Formula & Space group & Case & Method & Remark & Result \\
\hline
a free-standing (100) film of 6 cation layers cut from polar orthorhombic (Pca21) ZrO2 & - & polar axis c, 1×2 cell, bare, doped with 1 La for Zr and 1 interstitial H per 51 Å² cell, dopants in the outermost cation layer & PBEsol on r2SCAN+rVV10 geometries & the same calculation in r2SCAN+rVV10 missed its lab check; the doped film is only metastable & E$_{seg}$(La) relative to mid-slab sites (negative if the segregated site is preferred) -2.198 eV per La \\
the gas-phase reaction ZrCp2Cl2 + NH3 → ZrCpCl2(NH2) + CpH & - & - & CCSD(T)//PBE0-D3(BJ) & not checked against measurements; the barrier from the reactants' complex may be much higher & ΔH‡ (298 K), one step, relative to separated reactants 145.9 kJ mol⁻¹ \\
individual Cu ad-atom on Cu(111) whose topmost layer has one in four atoms replaced by Mn & - & - & PBEsol & the added element's arrangement is assumed & minimum adatom–Cu distance at the TS of the lowest-barrier hop 2.28 Å; vertical distance above the clean surface's outermost atom at the saddle of the minimum-barrier hop 1.74 Å; Bader partial charge at the lowest-barrier hop's transition state -0.02 e; abs(μ$_{spin}$) on the adatom (Hirshfeld, easiest-hop saddle) 0.12 μB \\
β-Si$_{3}$N$_{4}$ (0001) with surface densities of 6.0 nm⁻² for NH$_{2}$ and 6.0 nm⁻² for NH & - & F atom (bonded to Si; F-Si 1.59 Å; one of 2 alike) of intact adsorbed SiF4, areal coverage of 0.67 per square nanometer & HSE06 ΔSCF on r2SCAN+rVV10 geometries & not checked against measurements & F 1s core-level shift with respect to Si-bound F in gaseous SiF$_{4}$ -4.15 eV \\
single Na atom on suspended single-layer GaSe with one V_Se in the top face & - & - & RPBE on r2SCAN+rVV10 geometries & the same calculation in r2SCAN+rVV10 missed its lab check & adsorption energy at the most stable site, relative to the isolated atom (positive = bound) 1.36 eV; E$_{TS}$ − E$_{free}$ atom for penetration through the sheet 1.66 eV; lowest-energy-site energy with respect to an adatom on the pristine monolayer -0.86 eV; saddle-point energy for permeation through the sheet, relative to an adatom on the pristine sheet 2.17 eV \\
CH$_{3}$CCCCH* + O* → CH$_{2}$CCCCH* + OH* on Mo(110) & - & - & r2SCAN+rVV10//rev-vdW-DF2 & the same calculation in rev-vdW-DF2 missed its lab check & activation barrier with respect to the separately adsorbed reactants 1.65 eV \\
bixbyite In$_{2}$O$_{3}$ & Ia-3 & N–N defect pair (N$_{O}$–N$_{O}$), most stable geometry for each charge state & HSE06 & the supercell may bias an open shell's anisotropy; not checked against measurements & (dE_f/dε_∥)_min over orientations, (001) biaxial strain, tension positive, q = +1, E$_{F}$ = E$_{VBM}$ -110 meV/%; biaxial strain coefficient of the defect formation energy ((001) plane, tensile positive), highest value over all orientations, charge state +1, Fermi energy at the valence-band edge 53 meV/%; lowest slope of formation energy vs. tensile strain among defect orientations, uniaxial stress along [110], charge +1, Fermi level at the valence band maximum -37 meV/%; maximum strain derivative of the defect formation energy over orientations, uniaxial tension along [110], charge state +1, Fermi level at the VBM 61 meV/% \\
unsupported (010) nanosheet comprising 6 cationic layers of orthorhombic Pca21-ZrO$_{2}$ & - & c-axis polarization, substitution of 2 F for one O on both sides of the slab (2 per side, cell area 27 Å²) & PBEsol on r2SCAN+rVV10 geometries & not checked against measurements & total energy of the corresponding bulk phase relative to the bulk m-phase (P21/c) 52.3 meV per cation \\
wurtzite ZnO with Ti on 2.08% of the cation sites and compensating vacancies on 2.08% of the cation sites & - & stress-free, one quasi-random Zn46TiO48 cell & PBEsol & the same calculation in r2SCAN+rVV10 missed its lab check & ε$_{∞}$ perpendicular to c 5.10; electronic dielectric constant along [0001] 5.19 \\
gaseous SnBr4 & - & name: tin tetrabromide & ωB97M-V//ωB97X-D3(BJ) & - & proportion of Br 4p character in the extra electron's orbital in the optimised anion structure 56 %; proportion of Sn 5s character in the extra electron's orbital in the optimised anion structure 34 %; proportion of Sn 5p character in the extra electron's orbital in the optimised anion structure 7 %; r$_{rms}$ (added-electron orbital, anion at its optimized geometry) 2.6 Å \\
amorphous InGaZnO$_{4}$ quenched at 3 K/ps & - & O atom (bonded to 1 Ga and 3 Zn; 3.21 Å from the defect) at an O vacancy (charge 0; the missing O was bonded to 1 In, 1 Ga and 2 Zn; nearest metals In at 1.5 Å, Ga at 1.8 Å, Zn at 2.2 Å, Zn at 2.7 Å and Ga at 3.5 Å) & r2SCAN & such values missed their lab check; a learned potential made the glass; includes a lasting rearrangement of the glass & C_Q(¹⁷O) -2.76 MHz; quadrupole asymmetry parameter η 0.82 \\
W2C & P-31m & Mo migration by the vacancy mechanism, on W's site, paired with a vacancy of W & optB86b-vdW on r2SCAN geometries & not checked against measurements; activation energies built on it missed their lab check & diffusion barrier along [001] 2.74 eV; upper bound on the barrier to 3D long-range migration, E$_{m}$ 3.04 eV; highest saddle-point energy for solute jumps, relative to the most stable solute–vacancy pair 2.50 eV \\
the reaction HCO* → CO* + H* on Al-terminated RuAl(100) & - & - & r2SCAN+rVV10//rev-vdW-DF2 & not checked against measurements & ΔE$_{r}$ (each adsorbed species calculated separately) 0.51 eV \\
IrF$_{6}$/N$_{2}$H$_{4}$ thermal ALD process for Ir on Ir(211) & - & doses: 10 Pa for 2 s then 100 Pa for 10 s, with 5 s purges & a mean-field microkinetic model on r2SCAN+rVV10//rev-vdW-DF2 (worse than guessing on published processes) & this model missed its lab check; every site acts as a step edge in the model; self-limited growth; may be a numerical spike & net growth per cycle (GPC) of Ir at 300 °C 0.91 atoms/nm² \\
polar orthorhombic (Pca21) Hf0.5Zr0.5O2 with Co on 6.25% of the cation sites and compensating vacancies on 3.12% of the O sites & - & stress-free, one quasi-random Hf15Zr15Co2O62 cell & PBEsol & the gap is narrow, which makes responses unsure & ε$_{r}$^S (static, mean) 24.2; static dielectric constant for E ∥ a (long axis), clamped cell 21.2; b-axis static k value at fixed strain 25.4; static dielectric constant along the polar c axis at fixed strain 26.0 \\
TiN(001)–amorphous HfO$_{2}$–TiN(001) junction with O added at an areal density of 5.2 nm⁻² & - & Hf atom (bonded to 5 O at 1.99 to 2.09 Å; 3.5 Å into the amorphous HfO2 from the electrode's outer plane) in a stack & r2SCAN ΔSCF & atoms' shifts narrowly missed their lab check; one small model of the interface; the stack has a lower, rebuilt form; the oxide's binding energies are probably too high & Hf 4f XPS binding energy difference (solid vs. Fermi level minus gas-phase HfF$_{4}$ vs. vacuum level) -8.76 eV \\
Ag$_{2}$Y & I4/mmm & r2SCAN lattice parameters and atomic positions & PBEsol + Boltzmann transport with a constant mean free path & the same calculation in r2SCAN missed its lab check & ordinary R$_{H}$ at 295 K (H ∥ a, low-field limit, negative if electron-like) -3.44 ×10⁻¹⁰ m³/C; low-field ordinary R$_{H}$ (295 K, H ∥ c) 3.06 ×10⁻¹⁰ m³/C; orientation-averaged normal Hall coefficient at 295 K (low field, negative for n-type conduction) -1.27 ×10⁻¹⁰ m³/C \\
zinc-blende InP & F-43m & interstitial Zn & HSE06 & a lower state may be missing; this method missed its lab check & (2+/+) level relative to the valence band maximum 1.26 eV; (2+/+) level's depth below the conduction band minimum 0.16 eV \\
second intermediate in the aqueous cleavage of the Si-O bond of SiF3-OSi(OH)3 (a cluster model of SiO2) by acid hydrolysis with H3O⁺ & - & 3 further explicit waters, etchant at 1 mol/L, associative path; at this point: adduct & B3LYP-D4/C-PCM & - & interatomic distance r(Si-O) for the bond to the departing group 1.650 Å \\
a-Al$_{2}$O$_{3}$ slab with 7.2 surface OH per nm² & - & reaction [CH3O3S]* + Mo(CO)6 → [CH3O3S]Mo(CO)5* + CO at a full inhibitor layer of methanesulfonic acid (bound by MeSO3H + OH* → CH3SO3* + H2O; 3.6 per nm²), surface cell area 1.11 nm², p = 10 Pa & transition-state theory on r2SCAN+rVV10 & not checked against measurements; one patch of a glass that a learned potential made; the slab has a lower form; with estimated vibrations & log10 of the site-normalized net reaction rate in s⁻¹ at 150 °C, with competing channels neglected -10.9; log10 of the site-normalized net reaction rate in s⁻¹ at 250 °C, with competing channels neglected -8.6; log10 of the site-normalized net reaction rate in s⁻¹ at 350 °C, with competing channels neglected -7.1 \\
ZnO & - & oxygen divacancy (V$_{O}$–V$_{O}$), charge +1, spin 1/2, about C1 symmetry, nucleus: O with 4 Zn at 1.94 to 1.99 Å, 1.94 Å from the atom with the most spin, mean of 2 alike & r2SCAN on HSE06 geometries & this charge is never the stable one & electric quadrupole interaction constant eQV_zz/h of O-17 -0.92 MHz; integrated spin magnetization in the atom's Voronoi volume 0.028 electrons \\
gas-phase dissociation HfH(vinyl)3⁺ (rearranged) → Hf(vinyl)3 + H⁺ & - & - & ωB97M-V//ωB97X-D3(BJ) & not checked against measurements & ΔE of dissociation at 0 K 10.28 eV \\
gaseous HfCl2(OtBu) & - & name: (tert-butoxo)dichlorohafnium & binary-encounter-Bethe (BEB) theory on Hartree-Fock orbitals with an ωB97M-V threshold & not checked against measurements; Hartree-Fock's electronic state may differ from DFT's & maximum total electron ionization cross section σ$_{max}$ 21.5 Å²; peak position of the electron-impact ionization cross section 76 eV \\
gaseous CF3OH & - & name: trifluoromethanol & ωB97X-D3(BJ) & - & energy of zero-point vibrations 0.792 eV; harmonic wavenumber of the lowest-frequency vibration 227 cm^-1; highest harmonic vibrational frequency 3848 cm^-1 \\
cubic diamond (C) & - & O–vacancy pair (O$_{C}$–V$_{C}$), charge -1, spin 3/2, about Cs symmetry, nucleus: C with 4 C at 1.54 to 1.56 Å, 4.71 Å from the atom with the most spin, mean of 2 alike & PBEsol on HSE06 geometries & the ground state is unsure & isotropic ¹³C hyperfine coupling constant 9.48 MHz; ¹³C anisotropic hyperfine parameter b (A∥ = a + 2b) 1.26 MHz; integrated spin magnetization in the atom's Voronoi volume 0.030 electrons \\
TiN(100) (clean surface) & - & reaction Ru(EtCp)2 → C14H17Ru* + H* (by C-H scission, on the surface's metal atoms; Ru(EtCp)2 = bis(ethylcyclopentadienyl)ruthenium) at a full inhibitor layer of trimethoxy(phenyl)silane (bound by SiPh(OMe)3 → SiC8H11O2* + CH3O*; 1.1 per nm²), less one molecule per cell,, surface cell area 1.78 nm², p = 10 Pa & transition-state theory on optB88-vdW//r2SCAN+rVV10 & not checked against measurements; assumes that the H is carried off; from a constrained structure, not a true saddle; other bonds change too; with estimated vibrations & log10 of the site-normalized net reaction rate in s⁻¹ at 150 °C, with competing channels neglected 1.6; log10 of the site-normalized net reaction rate in s⁻¹ at 250 °C, with competing channels neglected 1.8; log10 of the site-normalized net reaction rate in s⁻¹ at 350 °C, with competing channels neglected 1.4 \\
extra hydrogen atom in an interstitial position near the SiO$_{2}$/SiC(1-100) boundary (4H polytype) & - & 2.9 Å into the 4H-SiC from interface 1, bonded to 1 C + 1 Si at charge +1, bonded to 3 Si at charge -1 & HSE06 & one site in one model & total spin moment in charge state +1 0.00 μB; distance from the H atom to its nearest bonded neighbor, C, in the +1 charge state 1.092 Å; atomic charge of H in the intrinsic atomic orbital basis, charge state +1 0.11 e \\
Br atom loss from gas-phase CHBr$_{3}$⁻ to give CHBr$_{2}$⁻ & - & - & ωB97M-V//ωB97X-D3(BJ) & not checked against measurements & ΔE of dissociation at 0 K 1.85 eV \\
AlN (wurtzite), La content 25% of all cation sites, La in alternate (0001) layers only & - & Al$_{36}$La$_{12}$N$_{48}$ supercell, cell shape and volume relaxed to zero stress & r2SCAN+rVV10 & - & static k value perpendicular to the c-axis at fixed strain 13.55; ε$_{∥}$(0) for E ∥ c at fixed strain 12.66 \\
unsupported (110) nanosheet comprising 8 cationic layers of c-HfO$_{2}$ (Fm-3m) & - & unpassivated & one-shot HSE06 on r2SCAN+rVV10 orbitals and geometries & not checked against measurements; the film left that phase as it relaxed, and what it became depends on the search & surface excess energy per unit area relative to the parent crystal, averaged over both sides 1.191 J/m²; E − E(bulk monoclinic P21/c) 572.0 meV per cation \\
wurtzite GaN with Sc on 25% of the cation sites & - & (0001) film at +2% biaxial strain, one quasi-random Ga36Sc12N48 cell, uniform polarization reversal through the layered hexagonal structure & r2SCAN+rVV10 & this method missed its lab check; real films switch at far lower fields & ideal coercive field from the steepest point of the switching energy profile, forward 23.6 MV/cm; intrinsic coercive field from max. dE/dP along the path, backward switching 23.6 MV/cm \\
ZrO$_{2}$:Al,Sc (P21/c monoclinic), Al on 3.12% and Sc on 3.12% of cation sites, compensating vacancies on 1.56% of O sites & - & relaxed lattice parameters and positions (zero stress), one Zr$_{30}$AlScO$_{63}$ SQS, no configurational averaging & r2SCAN+rVV10 & - & volumetric mass density 5.693 g/cc; effective polar phonon frequency 348 cm^-1 \\